Simulation summary

Within r2SCAN+rVV10, C₁₀H₁₂Nd₂O₁₄ [P1̄, #2] is found to have an elastic constant (C45) of -1.1 GPa, an elastic constant (C46) of 0.5 GPa and an elastic constant (C56) of 2.6 GPa. Within r2SCAN meta-GGA, Ge₆Mg₄Pt₇ [Im3̄m, #229] is found to have a quadrupole coupling size (Ge) of 10.4 MHz and a highest NQR line (Ge) of 1.74 MHz. Within r2SCAN+rVV10, GeHgSb₂ [I4̄2d, #122] is found to have a reflectance (450 nm) of 49 %, a reflectance (550 nm) of 44 %, a reflectance (633 nm) of 40 % and a reflectance (650 nm) of 39 %. Ac₅Pu₂S₁₂ [C2/m, #12] was studied in r2SCAN+rVV10, where its formation energy equals -2.18 eV per atom.